crystal, symmetry, functional, result
Cu2Nb3S6, "Cm, monoclinic", r²SCAN, mass density 5.12 g/cm3; E_coh 5.16 eV atom⁻¹; N(EF) 0.266 per eV per atom
K4As2O7, "Cm, monoclinic", PBE, magnetic moment per atom 0.00 μB per atom
Ag2SnTe3, "Cc, monoclinic", r²SCAN, mass density 5.91 g/cm3; energy above the convex hull of competing phases -5 meV/atom; E_coh 2.80 eV atom⁻¹
K2NaTiF6, "Fm-3m, cubic", PBE, average volume per atom 15.5 Å³ per atom